Calculated properties

ordered Zr0.5Ti0.5C (Pmmn, No. 59), (010) slab, 9.1 Å thick layer by PBEsol (remark: doubtful: it includes the strain energy of another functional's geometry) → γ_surf 1.77 J/m^2
TaW (Cmmm), (010) surface, 11.6 Å film by PBE → γ_surf 2.73 J/m^2
YAl4N5 (C2/m, No. 12), (100) slab, 17.4 Å thick layer by PBEsol → γ_surf 2.71 J/m^2
TiAgAl2 (P4/mmm, No. 123), (110) slab, 6.1 Å thick layer by PBE (remark: doubtful: it includes the strain energy of another functional's geometry) → γ_surf 1.33 J/m^2
B20 cobalt monogermanide, (001) slab, 7.0 Å thick layer by PBE → γ_surf 1.28 J/m^2
HgCd2S2Se (P3m1, No. 156), (11-20) slab, 6.3 Å thick layer by PET-OMat-S (machine-learned potential) → γ_surf 0.28 J/m^2
SrZn2Si2 (Imm2), (010) surface, 4.4 Å film by LDA (remark: doubtful: it includes the strain energy of another functional's geometry) → γ_surf 0.97 J/m^2
Nb2AsP (Imm2), (010) surface, 8.5 Å film by PBEsol → γ_surf 2.80 J/m^2
FeNiB2 (P21/m, No. 11), (010) slab, 7.5 Å thick layer by PBEsol (remark: doubtful) → γ_surf 3.30 J/m^2
hafnium dioxide (HfO2) (P42/nmc, No. 137), (100) slab, 19.7 Å thick layer by PET-MAD-S 1.6+D3(BJ) (machine-learned potential) → γ_surf 1.71 J/m^2
PbGe (F-43m), (110) surface, 6.8 Å film by r2SCAN (remark: doubtful: it includes the strain energy of another functional's geometry) → γ_surf 0.59 J/m^2
zirconium oxide (ZrO2) (P42/nmc, No. 137), (100) slab, 5.4 Å thick layer by PBE (remark: doubtful: it includes the strain energy of another functional's geometry) → γ_surf 1.59 J/m^2; vs measured: ZrO2 (tetragonal, P42/nmc): mean surface energy = 0.9 J/m² (nanostructure, surface enthalpy, nanocrystalline samples, area from XRD crystallite size, oxide melt solution calorimetry)
VWCo2Si2 (Pmc21, No. 26), (010) slab, 13.6 Å thick layer by r2SCAN (remark: doubtful: it includes the strain energy of another functional's geometry) → γ_surf 3.14 J/m^2
nickel antimonide sulfide (NiSbS) (P213, No. 198), (001) slab, 5.9 Å thick layer by PBE (remark: doubtful: it includes the strain energy of another functional's geometry) → γ_surf 0.54 J/m^2
ordered Hg0.8Zn0.2S (R3m, No. 160), (11-20) slab, 6.2 Å thick layer by PBE → γ_surf 0.21 J/m^2
C54-titanium disilicide, (001) slab, 8.5 Å thick layer by PET-OMat-S (machine-learned potential) → γ_surf 1.70 J/m^2